Simulation summary

Be-substituted wurtzite AlN, 6.25% on cation sites, with 2.08% of N sites vacant to compensate, stress-free, Al45Be3N47 SQS supercell, one configuration by LDA → piezoelectrically stiffened longitudinal sound velocity along the c axis 10.76 km s⁻¹
Y-doped wurtzite Al0.67Sc0.33N with Y on 16.7% of cation sites, (0001) thin film under -1% biaxial strain, one quasirandom Al24Sc16Y8N48 supercell by LDA (remark: not checked against measurements) → piezoelectrically stiffened longitudinal sound velocity along the c axis 7.65 km s⁻¹
Y-doped wurtzite AlN with Y on 16.7% of cation sites, (0001) thin film under +1% biaxial strain, one quasirandom Al40Y8N48 supercell by PBEsol (remark: not checked against measurements) → piezoelectrically stiffened longitudinal sound velocity along the c axis 8.86 km s⁻¹
wurtzite AlN with Li on 12.5% of the cation sites and Si on 25% of the cation sites, stress-free, one quasi-random Al30Si12Li6N48 cell by r²SCAN+rVV10 → piezoelectrically stiffened longitudinal sound velocity along the c axis 10.92 km s⁻¹
Ga-doped wurtzite Al0.75Sc0.25N with Ga on 16.7% of cation sites, (0001) thin film under +1% biaxial strain, one quasirandom Al28Sc12Ga8N48 supercell by r²SCAN+rVV10 (remark: not checked against measurements) → piezoelectrically stiffened longitudinal sound velocity along the c axis 8.66 km s⁻¹
wurtzite-structure AlN containing 25 at.% calcium and 25 at.% zirconium relative to total cations, stress-free, Al24Ca12Zr12N48 SQS supercell, one configuration by LDA → piezoelectrically stiffened longitudinal sound velocity along the c axis 7.01 km s⁻¹
wurtzite AlN with Sc on 25% of the cation sites, with the dopants confined to every second basal plane, stress-free, Al36Sc12N48 cell by r²SCAN+rVV10 → piezoelectrically stiffened longitudinal sound velocity along the c axis 9.57 km s⁻¹
wurtzite-structure GaN containing 8.33 at.% calcium and 8.33 at.% germanium relative to total cations, stress-free, Ga40Ca4Ge4N48 SQS supercell, one configuration by r2SCAN (remark: not checked against measurements) → piezoelectrically stiffened longitudinal sound velocity along the c axis 7.68 km s⁻¹